Computed values

zinc oxide, Br in an interstitial position, ground-state configuration along the migration path by DFT-PBEsol (remark: a rival form or path lies close; not checked against measurements) => relaxation volume for q = -1, E_F at the VBM 23.1 Å^3, Ω_rel for q = -1 with E_F at the conduction-band minimum 21.6 Å^3
gallium zinc oxide (amorphous, 5 Ga per 1 Zn), O atom (bonded to 3 Ga; 2.96 Å from the defect) at an O vacancy with one H 2.9 Å away (charge -1; as H on metal; the missing O was bonded to 3 Ga; the metals nearest to the vacant site are Ga at 1.6 Å, Ga at 1.6 Å, Ga at 2.1 Å, Ga at 3.4 Å and Ga at 3.4 Å) by HSE06 on r2SCAN geometries (remark: such values missed their lab check; a learned potential made the glass; metals trap two of the electrons) => ¹⁷O quadrupolar coupling constant C_Q 5.89 MHz
α-cristobalite SiO2(101) surface with 4.9 single silanol groups per nm², band of the O-H stretch of hydrogen-bonded OH bonded to Ge (the lower in wavenumber of 2 such; one mode per cell) at the reacting site after the step Ge-O-H* + Hf(NMe2)4 → Ge-O-Hf(NMe2)3* + HNMe2 (earlier: GeCl4 binds at O-H and loses Cl as HCl, then H2O replaces the grafted group's Cl with OH, releasing HCl (three times)), cell covering 1.6 square nanometres by r2SCAN+rVV10 (remark: the product may have lower forms) => average length of the bonds undergoing the stretching vibration 0.994 angstrom, Cartesian force constant of the bonded pair projected onto the bond axis 35.4 eV/Å², hydrogen-bonded H···N separation 1.95 angstrom
silicon carbodiimide nitride [No. 41], Mn in an interstitial position by DFT-HSE06 => d_NN(Mn–N) at q = +2 2.15 angstrom, d_NN(Mn–N) at q = +1 2.02 angstrom, d_NN(Mn–N) at q = 0 2.03 angstrom, d_NN(Mn–C) at q = -1 1.96 angstrom, d_NN(Mn–C) at q = -2 1.94 angstrom
niobium disilicide [No. 180], Mn impurity, chemical-potential range limited by precipitation of the pure elements or by vacancies forming spontaneously, without other compounds as competing phases by DFT-r2SCAN (remark: this method missed its lab check; this route is in doubt) => Q (V_Nb mechanism, equilibrium, Nb-rich, from the most stable site) 9.96 eV, equilibrium activation energy Q for diffusion via Nb vacancies in the Si-rich limit, measured from its lowest-energy site 6.92 eV
a-Al2O3 surface, F surface density 7.2 nm⁻², ligand transfer F* + HI → I* + HF, which hands I to a top Al atom (originally bonded to 2 O and 2 F), simulation cell with a 1.11 nm² cross-section parallel to the surface by HSE06-D3(BJ)//r2SCAN+rVV10 (remark: r2SCAN+rVV10 missed its lab check on barriers; a lower path may exist; one patch of a glass that a learned potential made; the barrier may be largely the molecule's release from another site; the surface is metastable, as it has a lower form) => intrinsic activation energy (relative to the adsorbed reactant) 0.90 eV, transition-state energy relative to the separated reactants 0.24 eV, reverse barrier height referenced to the adsorbed products 0.25 eV, overall barrier including desorption (largest rise from any state to a later one) 0.90 eV
amorphous oxide with a metal composition of In:Ga:Zn = 1:1:2, Ga atom (bonded to 4 O; 2.74 Å from the defect) at interstitial H (charge -1; as a hydroxyl; nearest metals Zn at 2.5 Å, Zn at 2.6 Å, Ga at 2.7 Å, In at 2.9 Å and Zn at 3.0 Å) by LAK on r2SCAN geometries (remark: such values missed their lab check; a learned potential made the glass; metals trap two of the electrons, and in HSE06 such forms are almost never as stable as charge +1; includes a lasting rearrangement of the glass) => C_Q(⁷¹Ga) -7.9 MHz
gaseous GaC7H10N, the monomer of Ga2(C5H4N)2(Me)4 (C5H4N has SMILES [c-]1ccccn1), from the crystal structure (C2/c, Z = 4, primitive cell), disordered in reality, modelled as ordered by rev-vdW-DF2 => total dipole moment 1.95 D
gaseous MoO2Cl(OEt), name: chloro(ethoxo)dioxomolybdenum by binary-encounter-Bethe (BEB) theory on G0W0 levels//ωB97X-D3(BJ) (remark: not checked against measurements) => total electron-impact ionization cross section Q_ion(12 eV) 0.0666 Å², total electron-impact ionization cross section Q_ion(15 eV) 1.46 Å², total electron-impact ionization cross section Q_ion(20 eV) 5.19 Å², total electron-impact ionization cross section Q_ion(30 eV) 10.8 Å², total electron-impact ionization cross section Q_ion(50 eV) 15.9 Å², total electron-impact ionization cross section Q_ion(70 eV) 17.4 Å²
wurtzite GaN [P63mc], Mn on Ga's site next to interstitial H, net spin 4 μB at charge +1 and 5 μB at charge 0 by DFT-HSE06 (remark: from an extrapolated curve; such barriers missed their lab check, and real ones can be far lower) => ΔE_b for hole capture, q = 0 (classical, from potential energy curves along the configuration coordinate) 0.07 eV
Y2O3(111) (bixbyite, hydroxylated, bridging OH: 3.1 nm⁻²), C atom (in C2H6In; bonded to 3 H and In; C-In 2.18 Å) of the adsorbed product of the step O-H* + InMe3 → O-InMe2* + CH4, surface coverage 0.52 nm⁻² by r2SCAN on r2SCAN+rVV10 geometries (remark: the product may have lower forms) => initial-state Bader charge of C (no core hole) -0.43 e, final-state partial charge on C from Bader analysis, including the charge of the core hole -1.19 e, gain in QTAIM electron population of the adsorbate due to the core hole (exaggerates the charge transfer) 0.18
ordered In0.75Al0.25As [No. 215], K incorporated on the Al sublattice, chemically ordered alloy by DFT-HSE06 (remark: a charge may not be stable) => most positive stable charge state 1 e
amorphous oxide with a metal composition of In:Ga:Zn = 5:1:3, O atom (bonded to 4 In; 2.43 Å from the defect) at an O vacancy holding one H (charge -1; as H on metal; the missing O was bonded to 4 In; nearest metals In at 1.8 Å, In at 1.9 Å, In at 2.1 Å, In at 2.8 Å and Ga at 3.7 Å) by DFT-r2SCAN (remark: not checked against measurements; a learned potential made the glass; it may ionize in a larger cell; metals trap two of the electrons, and in HSE06 such forms are almost never as stable as charge +1; without the cell's charged background, about 0.2 eV higher per unit of positive charge; with the core hole its sign may differ) => initial-state contribution to the O 1s binding energy shift from the average over O atoms in the defect-free film -0.03 eV, initial-state O 1s core-level binding energy shift relative to the same atom in the defect-free structure -0.22 eV
Si-on-Ga substitution close to the Al2SiO5/GaN(0001) heterointerface, 3.5 Å deep in GaN, interface 1, Ga-face (0001) GaN/Al2SiO5 by TASK (remark: one site in one model; shallow levels aren't counted) => stable charge state q for E_F anywhere in the GaN band gap 1 e
clean monoclinic ZrO2(-111) slab, C atom (bonded to 2 H and 2 C) of intact adsorbed EtCOOH, surface coverage 0.75 nm⁻² by r2SCAN ΔSCF on r2SCAN+rVV10 geometries (remark: its lab check passed, but had no case like this; at best metastable, as a reacted form is lower; a bond of the surface opens) => BE(C 1s) relative to E_vac of the surface prior to adsorption (single-line experimental calibration) 289.92 eV
bixbyite In2O3 [Ia-3], Ti on In's site next to Zn on In's site, charge +1, spin 1/2, on the In site with 6 O at a mean 2.19 Å and the In site with 6 O at a mean 2.19 Å, about C1 symmetry, nucleus: In with 6 O at 2.12 to 2.29 Å, 4.79 Å from the atom with the most spin by r2SCAN on HSE06 geometries (remark: a lower, rearranged state exists) => indium-115 quadrupole coupling constant eQV_zz/h -113 MHz, site spin magnetisation (Voronoi-cell integration) 0.001 electrons